Computed values

[r²SCAN] TiSi in Pnma, No. 62, Os diffusion by exchange with a vacancy, on Ti's site, paired with a vacancy of Ti, axes b < c < a: Bader charge on Os at the saddle point = -0.97 e, magnetic moment of Os at the transition state = 0 μB, defect relaxation volume in the saddle-point configuration = -0.4 Å3, shortest Os-Si interatomic distance at the saddle point = 2.50 Å, shortest Os-Ti interatomic distance at the saddle point = 3.19 Å
[r²SCAN] ZrSi2 in Cmcm, Os migration by the vacancy mechanism, on Zr's site, paired with a vacancy of Zr, axes c < a < b: Bader charge on Os at the saddle point = -2.40 e, magnetic moment of Os at the transition state = 0 μB, defect relaxation volume in the saddle-point configuration = 14.2 Å3, shortest Os-Si interatomic distance at the saddle point = 2.30 Å, shortest Os-Zr interatomic distance at the saddle point = 2.68 Å
[r²SCAN] V2N in P-31m, No. 162, Os_i diffusion: Bader charge on Os at the saddle point = -0.83 e, magnetic moment of Os at the transition state = 0 μB, defect relaxation volume in the saddle-point configuration = 16.5 Å3, shortest Os-N interatomic distance at the saddle point = 2.11 Å, shortest Os-V interatomic distance at the saddle point = 2.31 Å
[r²SCAN] RuAl in Pm-3m, No. 221, Os_Ru: partial charge on osmium from Bader analysis = -2.65 e, Os site moment, m(Os) = 0 μB, relaxation volume ΔV_rel = 0.4 Å3, nearest Os–Al separation = 2.60 Å, nearest Os–Ru separation = 2.97 Å
[r²SCAN] Ti2CN in I41/amd, No. 141, migration of the Os_Ti–V_Ti pair, an ordered alloy: Bader charge of Os in the lowest-energy configuration = 1.01 e, μ(Os) in the lowest-energy state = 0 μB, defect relaxation volume in the ground state = -2.0 Å3, d_min(Os-C) in the lowest-energy configuration = 1.99 Å, d_min(Os-N) in the lowest-energy configuration = 2.15 Å